With r2SCAN meta-GGA, we obtain for Fe substituting for Co in Co₄B₆O₁₃ (I4̄3m) (sublattice concentration 1/8) (remark: not the ground state) an a of 7.472 Å, a mean distance between the dopant and its 4 nearest neighbours of 1.992 Å and a volumetric strain based on volume per atom of 0.236 %.

Calculations on Ir2Ni8Zn (C2/m) with r2SCAN meta-GGA yield an a of 12.75 Å, a unit-cell edge length b of 3.595 Å and a lattice parameter c of 5.685 Å.

With r2SCAN meta-GGA, we obtain for Ta3MoC2 (P3m1) an a of 3.105 Å and a lattice parameter c of 9.702 Å.

With r2SCAN meta-GGA, we obtain for As substituting for Si in WSi (P4/nmm) (1 in 16) an a of 3.174 Å, a lattice parameter c of 5.590 Å, a mean distance between the dopant and its 14 nearest neighbours of 2.817 Å and a volumetric strain based on volume per atom of 0.613 %.

With r2SCAN meta-GGA, we obtain for W substituting for Cu in chalcopyrite copper aluminum ditelluride (sublattice concentration 1/8) an a of 6.067 Å, a lattice parameter c of 12.05 Å, a mean distance between the dopant and its 4 nearest neighbours of 2.619 Å and a volumetric strain based on volume per atom of 1.193 %.

With r2SCAN meta-GGA, we obtain for ordered Cd₀.₂Zn₀.₈S₀.₆Se₀.₄ (I4̄m2) an a of 3.939 Å, a lattice parameter c of 28.15 Å, a theoretical density of 4.777 g/cc, an average nearest-neighbor distance ⟨d_NN⟩ of 2.398 Å and a minimum nearest-neighbour distance of 2.353 Å.

With r2SCAN meta-GGA, we obtain for MgTl2CoF6 (Fm-3m) an a of 8.198 Å.

With r2SCAN meta-GGA, we obtain for In substituting for Al in Ba2Pd6AlAs (R-3m) (1 in 4) an a of 6.693 Å, a lattice parameter c of 17.22 Å, a mean distance between the dopant and its 6 nearest neighbours of 2.633 Å and a volumetric strain based on volume per atom of 1.410 %.

With r2SCAN meta-GGA, we obtain for Ir substituting for In in indium phosphide (InP) (sublattice concentration 1/16) an a of 5.869 Å, a mean distance between the dopant and its 4 nearest neighbours of 2.289 Å and a volumetric strain based on volume per atom of -1.797 %.

Calculations on NaScP₂S₆ (Fdd2) with HSE06 hybrid DFT yield an a of 8.445 Å, a unit-cell edge length b of 11.32 Å and a lattice parameter c of 21.73 Å.

As measured, Ag2MoO4 (Fd-3m) has a = 9.26 Å (spinel) and a density of 6.18 g/cm³. Calculations on Ag2MoO4 (Fd-3m) with HSE06 hybrid DFT yield an a of 9.384 Å, a theoretical density of 6.038 g/cc, an average nearest-neighbor distance ⟨d_NN⟩ of 1.978 Å and an average distance between Mo and its 4 nearest neighbours of 1.765 Å.

With DFT (PBEsol), we obtain for a (10-10) film of Sr5Mg (about 12 Å thick ({11-20} on the underlying hexagonal axes)) an a of 6.544 Å, a unit-cell edge length b of 6.988 Å, an average nearest-neighbor distance ⟨d_NN⟩ of 3.789 Å and a thickness excluding van der Waals radii of 10.56 Å.

Calculations on Hg substituting for Ga (site 1 of 2) in strontium gallium oxide (SrGa₄O₇) (C2/c) (sublattice concentration 1/8) with r2SCAN meta-GGA yield an a of 13.67 Å, a unit-cell edge length b of 9.331 Å, a lattice parameter c of 5.730 Å, a mean distance between the dopant and its 4 nearest neighbours of 2.189 Å and a volumetric strain based on volume per atom of 2.138 %.

Calculations on Cd substituting for Cu in L12 AuCu₃ (Pm3̄m) (sublattice concentration 1/24) with r2SCAN meta-GGA yield an a of 3.758 Å, a mean distance between the dopant and its 12 nearest neighbours of 2.730 Å and a volumetric strain based on volume per atom of 2.018 %.

In the lab, Hf3Al2 (P42/mnm) shows a = 7.535, c = 6.906 Å (Zr3Al2 type) and a density of 9.941 g/cm³ (X-ray). Calculations on the Hf-Al compound Hf₃Al₂ (P4₂/mnm) with r2SCAN meta-GGA yield an a of 7.540 Å, a lattice parameter c of 6.887 Å, a theoretical density of 9.999 g/cc, an average nearest-neighbor distance ⟨d_NN⟩ of 2.745 Å and a minimum nearest-neighbour distance of 2.587 Å.

Calculations on Ge substituting for Al in strontium aluminum niobate (Sr₂AlNbO₆) (Fm3̄m) (sublattice concentration 1/4) with r2SCAN meta-GGA yield an a of 7.800 Å, a mean distance between the dopant and its 6 nearest neighbours of 1.885 Å and a volumetric strain based on volume per atom of 0.476 %.

With HSE06 hybrid DFT, we obtain for NiTeO4 (Imma) (remark: not the ground state) an a of 6.046 Å, a unit-cell edge length b of 6.046 Å, a lattice parameter c of 8.631 Å, a theoretical density of 5.270 g/cc, an average nearest-neighbor distance ⟨d_NN⟩ of 1.941 Å and a minimum nearest-neighbour distance of 1.864 Å.

Calculations on the Hf-Zr-Al compound HfZrAl₃ (C2) with r2SCAN meta-GGA yield an a of 13.85 Å, a unit-cell edge length b of 5.526 Å, a lattice parameter c of 9.536 Å, a theoretical density of 6.384 g/cc, an average nearest-neighbor distance ⟨d_NN⟩ of 2.720 Å and a β angle of the conventional unit cell of 90.01 °.

Calculations on W3MoS7Te (P3m1) with r2SCAN+D3(BJ) yield an a of 3.209 Å and a lattice parameter c of 25.23 Å.

Calculations on Rh substituting for W in scheelite calcium tungstate (25% Rh-doped) with r2SCAN meta-GGA yield an a of 5.224 Å, a lattice parameter c of 11.42 Å, a mean distance between the dopant and its 4 nearest neighbours of 1.793 Å and a volumetric strain based on volume per atom of -0.057 %.

With HSE06 hybrid DFT, we obtain for Se substituting for Zn in stannite CZTS (sublattice concentration 1/4) an a of 5.495 Å, a lattice parameter c of 10.94 Å, a mean distance between the dopant and its 4 nearest neighbours of 2.660 Å and a volumetric strain based on volume per atom of 2.219 %.

Calculations on vanadium substituting for Be (next to 4 Te) in ordered BeHgS₀.₅Te₁.₅ (Pmm2) (sublattice concentration 1/8) with r2SCAN meta-GGA yield an a of 4.127 Å, a unit-cell edge length b of 4.271 Å, a lattice parameter c of 12.16 Å, a mean distance between the dopant and its 4 nearest neighbours of 2.689 Å and a volumetric strain based on volume per atom of 2.225 %.

With r2SCAN meta-GGA, we obtain for O substituting for N (next to 1 Hf, 3 Nb and 2 Zr) in HfZrNb2N4 (P-1) (1 in 16) an a of 3.180 Å, a unit-cell edge length b of 5.498 Å, a lattice parameter c of 5.515 Å and a volumetric strain based on volume per atom of 0.284 %.

With r2SCAN meta-GGA, we obtain for Cl substituting for N in c-boron nitride (sublattice concentration 1/16) an a of 3.686 Å, a mean distance between the dopant and its 4 nearest neighbours of 1.993 Å and a volumetric strain based on volume per atom of 6.198 %.